Computed values

According to r2SCAN meta-GGA, tetragonal Pd<sub>4</sub>Pt<sub>5</sub>Ge<sub>4</sub> (palladium platinum germanide) (I4/m, no. 87) has a field gradient Vzz (Pd) of -5.11 ×10²¹ V/m², a field gradient's asymmetry (Pd) of 0.63, a quadrupole coupling size (Pd) of 81.5 MHz, a highest NQR line (Pd) of 22.9 MHz, a field gradient Vzz (Ge) of 4.19 ×10²¹ V/m² and a field gradient's asymmetry (Ge) of 0.55. At the r2SCAN meta-GGA level, Ta2Co3P (P63/mmc) shows a nearest neighbours (Co–P) of 2.31 Å and a nearest neighbours (Ta–Co) of 2.68 Å. According to r2SCAN meta-GGA, orthorhombic Y<sub>3</sub>As<sub>2</sub>P (Fddd, no. 70) has a plasma frequency of 1.65 eV, a rms Fermi velocity of 5.75 ×10⁵ m/s, a resistivity times mean free path of 108 ×10⁻¹⁶ Ω m², a lowest plasma frequency of 1.61 eV, a highest plasma frequency of 1.73 eV and a resistivity times mean free path along best axis of 99.6 ×10⁻¹⁶ Ω m². At the r2SCAN meta-GGA level, monoclinic KNaMoO<sub>4</sub> (potassium sodium molybdenum oxide) (P2<sub>1</sub>/m, no. 11) shows a distance to the next valence band of 0.00 eV. According to r2SCAN+rVV10, monoclinic RbSr<sub>2</sub>PuBr<sub>8</sub> (rubidium strontium plutonium bromide) (P2/m, no. 10) has a magnetisation of 0.13 T. At the r2SCAN+U level, monoclinic Ca<sub>2</sub>MnTiO<sub>6</sub> (calcium manganese titanium oxide) (P2<sub>1</sub>/c, no. 14) shows an elastic constant (C11) of 330 GPa, an elastic constant (C12) of 136 GPa, an elastic constant (C13) of 120 GPa, an elastic constant (C22) of 325 GPa, an elastic constant (C23) of 112 GPa and an elastic constant (C33) of 358 GPa. At the r2SCAN+rVV10 level, orthorhombic TlZnPuS<sub>3</sub> (thallium zinc plutonium sulfide) (Cmcm, no. 63) shows a hole mass (along c) of 0.65 m_e, a hole mass (along a) of 2.8 m_e and a hole mass (along b) of 38 m_e. According to r2SCAN meta-GGA, tetragonal PtCu<sub>5</sub>Au<sub>4</sub> intermetallic (P4/mmm, no. 123) has a states at the Fermi level of 0.29 per eV per atom. According to r2SCAN meta-GGA, tetragonal La<sub>5</sub>Ge<sub>2</sub>Sb (I4/mcm, no. 140) has a states at Fermi level with spin-orbit coupling of 0.77 per eV per atom. According to r2SCAN meta-GGA, monoclinic Zr<sub>2</sub>Mn<sub>2</sub>Si<sub>2</sub>C (C2/m, no. 12) has a log moment slope with log volume of 2.83 and a hydrostatic bulk modulus of 158 GPa. At the r2SCAN+U level, orthorhombic NpMoO<sub>4</sub> (neptunium molybdenum oxide) (Cmmm, no. 65) shows an electrons per atom (filled shells, O 2p) of 4.7 and a band centre from the valence band top (filled shells, O 2p) of -4.18 eV. At the r2SCAN meta-GGA level, tetragonal Ba<sub>2</sub>Mg<sub>4</sub>Ge<sub>3</sub>Si (P-4m2, no. 115) shows an interband ε2 (3 eV) of 19 and an interband ε2 (5 eV) of 5.7.